Formula & Space group & Case & Functional & Remark & Mean electron mass [electron masses] & lab value \\
\hline
Pb1 Se1 Te1 Zn1 & P3m1 & - & mBJ & - & 0.47 & - \\
Cs2NaInCl6 (cesium sodium indium chloride) & P4/mmm & at p = 8 GPa & DFT-r2SCAN & - & 0.51 & - \\
Hf3 N2 O3 & Cmcm & - & DFT-PBE & - & 0.93 & - \\
ordered Ge0.5Si0.5O2 & P21 & at p = 4 GPa & DFT-PBEsol & - & 0.51 & - \\
wurtzite ZnSe & P63mc & - & MS2 & - & 0.12 & ZnSe (zincblende): electron mass 0.17 m_e (density-of-states) \\
spinel germanium(IV) nitride & - & - & GLLB-SC & - & 0.18 & - \\
Al1 Ga1 In2 O6 & Cm & under biaxial strain of +2% in the (001) plane, other dimensions fixed & DFT-PBEsol & - & 0.20 & - \\
InS (indium monosulfide) & - & two-dimensional crystal, strained -0.5% along both in-plane axes & DFT-r2SCAN & - & 0.38 & - \\
Bi1 Cs1 Li6 O6 & R-3m & - & mBJ & - & 0.56 & - \\
La2 O6 Sc1 Y1 & P21/c & - & DFT-PBEsol & - & 1.49 & - \\
CsSb2Se4 & P-1 & +3% biaxial strain in the (001) plane, other dimensions held & DFT-PBEsol & - & 0.53 & - \\
As4 Cu6 Hg3 S12 & R3 & - & DFT-r2SCAN & - & 0.12 & - \\
GeS & - & sheet, +1.2% biaxial strain in its plane & WC & doubtful & 0.19 & - \\
As4 Mg4 Rb1 Sc1 & P2/m & - & DFT-PBEsol & - & 0.38 & - \\
Cd1 S1 Se1 Zn1 & Pmm2 & at p = 0.5 GPa & GLLB-SC & - & 0.14 & - \\
Bi1 K1 O6 Ti2 & Fm-3m & - & GLLB-SC & - & 0.38 & - \\